Simulation summary

Ag2GeTeS2 [Cmc21, No. 36] by r2SCAN+rVV10 → mass per unit volume 5.36 g/cm³, E_coh per atom 3.37 eV atom⁻¹
CuSbF6 [R-3, No. 148] by r2SCAN meta-GGA → mass per unit volume 4.18 g/cm³, E_coh per atom 3.64 eV atom⁻¹, density of states at the Fermi level 0.17 per eV per atom
CrNiRh2 [P4/mmm, No. 123], spin-unpolarized by r2SCAN meta-GGA → mass per unit volume 10.63 g/cm³, E_coh per atom 4.68 eV atom⁻¹, density of states at the Fermi level 1.754 per eV per atom
InTi4N3 [P63/mmc, No. 194] by r2SCAN meta-GGA → mass per unit volume 6.12 g/cm³, energy relative to competing phases -13 meV atom⁻¹, E_coh per atom 6.02 eV atom⁻¹, density of states at the Fermi level 0.23 per eV per atom
Na2Pb(BO3)2 [R-3, No. 148] by r2SCAN meta-GGA → mass per unit volume 4.94 g/cm³, energy relative to competing phases -9 meV atom⁻¹, E_coh per atom 5.17 eV atom⁻¹
Pb2SeBr2 [P-3m1, No. 164] by r2SCAN+rVV10 → mass per unit volume 6.66 g/cm³, energy relative to competing phases 33 meV atom⁻¹, E_coh per atom 3.24 eV atom⁻¹
Ag2ZnSnSe3S [Cm, No. 8] by r2SCAN+rVV10 → mass per unit volume 5.56 g/cm³, energy relative to competing phases 48 meV atom⁻¹, E_coh per atom 3.24 eV atom⁻¹
CePt2Au3 [P6/mmm, No. 191] by r2SCAN meta-GGA → mass per unit volume 15.65 g/cm³, energy relative to competing phases 86 meV atom⁻¹, E_coh per atom 4.85 eV atom⁻¹, density of states at the Fermi level 0.23 per eV per atom
Ta2RhAl3 [P63/mmc] by r2SCAN meta-GGA → mass per unit volume 9.93 g/cm³, energy relative to competing phases -19 meV atom⁻¹, E_coh per atom 5.98 eV atom⁻¹, density of states at the Fermi level 0.56 per eV per atom
ZnIn2SnSb4 [I-42m, No. 121] by r2SCAN+rVV10 → mass per unit volume 5.69 g/cm³, energy relative to competing phases 5 meV atom⁻¹, E_coh per atom 2.84 eV atom⁻¹
Rb16Hg7TiF32 [P4/mmm, No. 123] by r2SCAN0 → mass per unit volume 4.85 g/cm³, energy relative to competing phases 71 meV atom⁻¹
Ba2SbH [P4/nmm, No. 129] by r2SCAN+rVV10 → mass per unit volume 5.21 g/cm³, energy relative to competing phases -34 meV atom⁻¹, E_coh per atom 3.52 eV atom⁻¹
C40 TaGe2 by r2SCAN meta-GGA → mass per unit volume 11.27 g/cm³, energy relative to competing phases 26 meV atom⁻¹, E_coh per atom 5.41 eV atom⁻¹, density of states at the Fermi level 0.39 per eV per atom [measured: density = 11.392 g/cm³ (CrSi2 type, X-ray density)]
cubic Tl2O3 by r2SCAN+rVV10 → mass per unit volume 10.29 g/cm³, energy relative to competing phases -237 meV atom⁻¹, E_coh per atom 3.49 eV atom⁻¹ [measured: density = 10.2 g/cm³ (cubic, 298 K), cohesive energy = 3.12 eV per atom (heats of formation)]
Co2NbGa [Fm-3m] by r2SCAN+rVV10 → mass per unit volume 9.04 g/cm³, energy relative to competing phases -109 meV atom⁻¹, E_coh per atom 5.30 eV atom⁻¹, density of states at the Fermi level 0.20 per eV per atom
BaW31 [Fm-3m] by DFT (PBEsol) → mass per unit volume 19.01 g/cm³, energy relative to competing phases 205 meV atom⁻¹, density of states at the Fermi level 0.41 per eV per atom
Fe11Si5 [Pm-3m, No. 221] by r2SCAN meta-GGA → mass per unit volume 7.40 g/cm³, energy relative to competing phases 64 meV atom⁻¹, E_coh per atom 4.83 eV atom⁻¹, density of states at the Fermi level 0.53 per eV per atom
Ca2Ni3Rh [R-3m, No. 166] by r2SCAN+rVV10 → mass per unit volume 6.44 g/cm³, energy relative to competing phases -9 meV atom⁻¹, E_coh per atom 4.39 eV atom⁻¹, density of states at the Fermi level 0.52 per eV per atom
TaZn2Ga [P4/mmm, No. 123] by r2SCAN meta-GGA → mass per unit volume 10.67 g/cm³, energy relative to competing phases -4 meV atom⁻¹, E_coh per atom 3.62 eV atom⁻¹, density of states at the Fermi level 0.18 per eV per atom
Bi2Ge2Se5 [P-3m1, No. 164] by r2SCAN meta-GGA → mass per unit volume 6.61 g/cm³, energy relative to competing phases 52 meV atom⁻¹, E_coh per atom 3.07 eV atom⁻¹
Pb2PtO6 [Pnnm] by r2SCAN meta-GGA → mass per unit volume 9.39 g/cm³, energy relative to competing phases 18 meV atom⁻¹, E_coh per atom 4.02 eV atom⁻¹
Sr2BN2F [Pnma, No. 62] by r2SCAN meta-GGA → mass per unit volume 3.94 g/cm³, energy relative to competing phases -18 meV atom⁻¹, E_coh per atom 5.42 eV atom⁻¹ [measured: Sr2BN2F (orthorhombic): density = 3.933 g/cm³ (X-ray density)]
double perovskite Ba2GdTaO6 [I4/m, No. 87] by r2SCAN meta-GGA → mass per unit volume 7.66 g/cm³, energy relative to competing phases -71 meV atom⁻¹, E_coh per atom 6.74 eV atom⁻¹
Cu2SiS3 [Cmc21, No. 36] by r2SCAN meta-GGA → mass per unit volume 3.99 g/cm³, energy relative to competing phases 8 meV atom⁻¹, E_coh per atom 4.09 eV atom⁻¹ [measured: density = 3.81 g/cm³ (high-temperature form)]